Computed values

formula & space group & method & result \\
\hline
CaIn$_4$ & #74 & DFT (r2SCAN) & states at the Fermi level per eV per atom of its element (Ca 3d) 0.37; states at the Fermi level per eV per atom of its element (In 5s) 0.093; states at the Fermi level per eV per atom of its element (In 5p) 0.34 \\
RbAgOsBr$_6$ & #5 & r2SCAN+rVV10 & sizes of spin moments (with spin-orbit coupling, Os) 1.09 μB \\
Mg$_2$RhPt & #225 & DFT (r2SCAN) & elastic constant (C11) 200 GPa; elastic constant (C12) 102 GPa; elastic constant (C44) 86.8 GPa \\
Ti$_2$Nb$_2$GaC$_3$ & #194 & DFT (r2SCAN) & plasma frequency 3.02 eV; rms Fermi velocity 2.63 ×10⁵ m/s; resistivity times mean free path 15.7 ×10⁻¹⁶ Ω m²; lowest plasma frequency 2.94 eV; highest plasma frequency 3.19 eV; resistivity times mean free path along best axis 15.5 ×10⁻¹⁶ Ω m² \\
Zr4Ga2Al9Si & Pmmm & DFT (r2SCAN) & electrons per atom (filled shells, Zr 4d) 3.5; band centre from the Fermi level (filled shells, Zr 4d) -2.60 eV; electrons per atom (filled shells, Ga 4s) 1.1; band centre from the Fermi level (filled shells, Ga 4s) -6.58 eV; electrons per atom (filled shells, Ga 4p) 2.0; band centre from the Fermi level (filled shells, Ga 4p) -4.01 eV \\
PuPt & Cmcm & DFT (r2SCAN) & mean Bader basin volume (Pu) 20.9 Å³; mean Bader basin volume (Pt) 25.4 Å³ \\
Y$_2$PdTe & #63 & r2SCAN+rVV10 & mean Bader charge (Y) 1.66 e; mean Bader charge (Pd) -1.85 e; mean Bader charge (Te) -1.47 e \\
Y2TiRh4P3 & P-4m2 & DFT (r2SCAN) & mean interband ε2 from 800 to 2500 nm 25 \\